Simulation summary

LDA gives LaSeS (space group #8) (remark: doubtful: it includes the strain energy of another functional's geometry) an excess enthalpy over a mechanical mixture of Immm LaSe2 and Immm LaS2 of 15.50 meV/atom.